r2SCAN predicts that Sr3Hg3Sb4 in P21/m has a volume per atom of 32.4 A^3/atom.
r2SCAN+U with the gap of HSE06, with independent particles predicts that Nb2VO6 in P42/mnm has an imaginary part of the film's refractive index at 193 nm of 1.51 and an index of refraction of the film at 193 nm of 2.02.
r2SCAN predicts that hexagonal Nb₂InN in P6₃/mmc, #194 has a magnetic moment per atom of 0.00 μB per atom.
Boltzmann equation in r2SCAN+U gives rhombohedral Hg₄Fe₂In₃Cr₃O₁₆ in R3̄m, #166 (temperature: 300) a mean fractional linewidth ⟨Γ/ω⟩ at room temperature from the r2SCAN+U phonon Boltzmann equation of 2.12 % and a coherence fraction κ_C/κ_L at room temperature (r2SCAN+U, BTE) of 15.65 %.